Computed values

Task: estimate the mBEEF result for VIrPb intermetallic (space group F-43m).
Answer: hole effective mass (harmonic mean over directions) 0.825 m_e